Simulation summary

SevenNet-0 (machine-learned potential) predicts that trigonal LuF₃ (P-3m1, trigonal) (under uniaxial strain of -3.6% in the [0001] direction, other dimensions fixed) has a strain-induced change in total energy of 19.18 meV/atom and an axial stress under uniaxial loading (tensile positive) of -13.22 GPa.
EDIP (force field) predicts that 4H-SiC ((11-20) plane strained biaxially by -1.6%) has a strain-induced change in total energy of 8.172 meV/atom and an average in-plane normal stress (+ tensile, − compressive) of -7.966 GPa.
MACE-MPA-0 (machine-learned potential) predicts that La2Ru3Fe3Si4 (P2/m) (-0.5% uniaxial strain along [010]) has a strain-induced change in total energy of 0.125 meV/atom and an axial stress under uniaxial loading (tensile positive) of -0.469 GPa.
GGA-PBEsol gives monoclinic W₂ZnMgO₈ (P2, monoclinic) (uniaxially strained by +1.2% along [001]) a strain-induced change in total energy of 0.947 meV/atom and an axial stress under uniaxial loading (tensile positive) of 2.512 GPa.
LDA gives trigonal ordered MoS₁.₅Se₀.₅ (P3m1, trigonal) (uniaxially strained by +1.5% along [1-100]) (remark: doubtful: it includes the strain energy of another functional's geometry) a strain-induced change in total energy of 5.436 meV/atom.
GGA-PBE predicts that rhombohedral ordered In₀.₇₅Ga₀.₂₅P (R3m, rhombohedral) (uniaxially strained by +1% along [0001]) has a strain-induced change in total energy of 0.785 meV/atom and an axial stress under uniaxial loading (tensile positive) of 1.070 GPa.
PET-OMat-S (machine-learned potential) predicts that trigonal ZrHf₂C₂N (P3m1, trigonal) ((0001) plane strained biaxially by +2.4%) has a strain-induced change in total energy of 21.71 meV/atom and an average in-plane normal stress (+ tensile, − compressive) of 11.27 GPa.
PBE+D3(BJ) gives InTe (R3m) (+2.4% biaxial strain in the (0001) plane) a strain-induced change in total energy of 6.355 meV/atom and an average in-plane normal stress (+ tensile, − compressive) of 1.302 GPa.
GGA-PBEsol gives monoclinic ordered In₀.₈Al₀.₂As (Cm, monoclinic) (uniaxially strained by -3% along [010]) a strain-induced change in total energy of 6.215 meV/atom and an axial stress under uniaxial loading (tensile positive) of -2.466 GPa.
r²SCAN predicts that CuPt-type GaAs₀.₅Sb₀.₅ (uniaxially strained by -3% along [0001]) has a strain-induced change in total energy of 8.958 meV/atom and an axial stress under uniaxial loading (tensile positive) of -3.623 GPa.
PET-OMat-S (machine-learned potential) gives IrPtGe2 (Pmn21) (+1.6% biaxial strain in the (001) plane, other dimensions held) a strain-induced change in total energy of 9.898 meV/atom and an average in-plane normal stress (+ tensile, − compressive) of 5.791 GPa.
r²SCAN gives In2GaAlSb4 (P-4m2) (+2% uniaxial strain along [001]) a strain-induced change in total energy of 2.054 meV/atom and an axial stress under uniaxial loading (tensile positive) of 1.047 GPa.
MACE-MPA-0 (machine-learned potential) gives Li2Fe3TeO8 (P63mc) (+4.5% biaxial strain in the (0001) plane) a strain-induced change in total energy of 28.04 meV/atom and an average in-plane normal stress (+ tensile, − compressive) of 8.564 GPa.
GGA-PBEsol gives Al4SbP3 (P-43m) (+2% uniaxial strain along [001], other dimensions held) a strain-induced change in total energy of 3.128 meV/atom and an axial stress under uniaxial loading (tensile positive) of 2.219 GPa.
r²SCAN predicts that monoclinic ordered W₀.₅Mo₀.₅N (Cc, monoclinic) ((001) plane strained biaxially by -3%) (remark: doubtful) has a strain-induced change in total energy of 34.87 meV/atom.
PET-OMat-S (machine-learned potential) gives rhombohedral Ga₂YLaO₆ (R32, rhombohedral) (uniaxially strained by +2% along [0001]) a strain-induced change in total energy of 3.210 meV/atom and an axial stress under uniaxial loading (tensile positive) of 4.323 GPa.
optB88-vdW gives rhombohedral Bi₃InTe₃ (R3m, rhombohedral) ((0001) plane strained biaxially by +3%) a strain-induced change in total energy of 5.034 meV/atom and an average in-plane normal stress (+ tensile, − compressive) of 0.816 GPa.
MACE-MPA-0 (machine-learned potential) gives a sheet of Ge2S2TeSe (+1.6% biaxial strain in its plane) a strain-induced change in total energy of 5.374 meV/atom and an average in-plane stress (tensile positive) of 1.430 N/m.
PW91 gives Ga4PAsSb2 (Cm) (+1.6% biaxial strain in the (001) plane, other dimensions held) a strain-induced change in total energy of 4.923 meV/atom and an average in-plane normal stress (+ tensile, − compressive) of 1.960 GPa.
GFN1-xTB (tight binding) predicts that monoclinic ordered Sn₀.₂₅Ge₀.₅₆₂₅Si₀.₁₈₇₅ (Cm, monoclinic) ((100) plane strained biaxially by -1%) has a strain-induced change in total energy of 2.055 meV/atom and an average in-plane normal stress (+ tensile, − compressive) of -1.313 GPa.
PET-OMat-S (machine-learned potential) predicts that WC-type MoN ((0001) plane strained biaxially by -1.5%) has a strain-induced change in total energy of 8.002 meV/atom and an average in-plane normal stress (+ tensile, − compressive) of -8.501 GPa.
PET-MAD-S 1.6 (machine-learned potential) predicts that orthorhombic NbZrP (Pnma, orthorhombic) ((001) plane strained biaxially by +2.4%) has a strain-induced change in total energy of 17.72 meV/atom and an average in-plane normal stress (+ tensile, − compressive) of 6.659 GPa.
GFN1-xTB (tight binding) predicts that tetragonal In₆P₃As₂Sb (P-4m2, tetragonal) ([100]–[001] shear strain: +1.5%) has a strain-induced change in total energy of -1.805 meV/atom and a shearing stress of -0.045 GPa.
LDA gives Li6O2ClBr (P4/mmm) (+3.6% uniaxial strain along [001], other dimensions held) a strain-induced change in total energy of 4.399 meV/atom and an axial stress under uniaxial loading (tensile positive) of 3.328 GPa.